Calculated properties

- gaseous GeCl2(NH3), name: amminedichlorogermanium: binary-encounter-Bethe (BEB) theory on Hartree-Fock orbitals with an ωB97M-V threshold (remark: this method missed its lab check) total electron-impact ionization cross section at the peak 13.0 Å²